Computed values

compound, space group, system, theory, remark, result, experimental value
tetragonal SnGeO2, P4/nmm, "point defect V_Ge[0], supercell size: 32 atoms", rVV10, -, "avg. 1NN radial relaxation around the defect (+ outward, − inward) 0.242 Å; maximum atomic displacement in the host lattice 0.247 Å", -
AlGa5N6, P31m, -, PET-MAD-S 1.6 (machine-learned potential), -, cell volume per atom 11.2 Å3/atom, -
monoclinic PtAu2Ga3, C2, -, DFT (PBEsol), -, theoretical density 12.59 g/cm³; ⟨dNN⟩ 2.572 Å; unit-cell edge length a 7.122 Å; cell parameter along the b axis 5.924 Å; c-axis lattice parameter 4.995 Å; cell angle beta (conventional cell) 91.87 degrees, -
orthorhombic PdSeS, Pca21, -, DFT (PBEsol), without LO-TO splitting, maximum zone-center phonon frequency (no LO-TO splitting) 364 cm⁻¹, -
rhombohedral InAlTe3, R-3, -, DFT (PBEsol), -, formation enthalpy -0.28 eV atom⁻¹, -
hawleyite (cadmium sulfide), -, "(110)-oriented surface, t_film = 12.6 Å", HSE06@PBE, -, conduction band minimum below the vacuum level 4.37 eV, CdS (P63mc): electron affinity = 4.5 eV (approximate value)
MgZnF4, I41md, -, vdW-DF-cx, doubtful, direction-averaged hole mass mh (harmonic mean) 2.916 m₀, -
Li3Ga2AlO6, C2/m, "(010) surface, 8.6 Å film", PBE+D3(BJ), -, conduction band minimum below the vacuum level 3.03 eV, -
monoclinic Al4AsSb2P, Pm, -, r2SCAN meta-GGA, -, unit-cell edge length a 7.190 Å; cell parameter along the b axis 4.155 Å; c-axis lattice parameter 7.218 Å, -
orthorhombic LaTh3Zn2(110) surface, Fmm2, t_film = 9.7 Å, DFT (PBEsol), -, surface formation energy 1.23 J m-2, -
CsCl-type MgRh(110) surface, -, t_film = 6.5 Å, DFT (PBEsol), -, mean density of states in a window of roughly ±0.2 eV centred on EF 0.995 states/eV per atom, -
PbSeO3, P21/m, -, r²SCAN+rVV10, -, electron band mass 0.54 m₀, -